Computed values

Within r2SCAN meta-GGA, an O atom (bonded to 2 In, 1 Ga and 1 Zn; 3.98 Å from the defect) at interstitial H (charge -1; as a hydroxyl; nearest metals Zn at 2.4 Å, Ga at 2.5 Å, In at 2.6 Å, In at 2.7 Å and Zn at 3.0 Å) in a-InGaZnO4 (cooling rate 3 K/ps) (remark: such values missed their lab check; a learned potential made the glass; it may ionize in a larger cell; metals trap two of the electrons, and in HSE06 such forms are almost never as stable as charge +1; includes a lasting rearrangement of the glass) is found to have a ¹⁷O C_Q of 2.55 MHz and a ηQ of 0.48.